Computed values

At the B3LYP-D4/C-PCM with 12 explicit outer waters level, the aqueous [Sr(C2O4)(OH)(H2O)5]⁻ ion (dodecahedral, singlet, ligand bound by 2 carboxyl O; ligand, in any protonation state: oxalate) shows an average distance from strontium to the coordinated carboxyl oxygen of 2.604 Å, an average Sr–O(hydroxide) bond length of 2.548 Å, an average strontium–water bond length of 2.693 Å, a H-bond count with outer waters (solute as donor) of 11 and a number of H-bonds accepted from outer-shell waters of 10.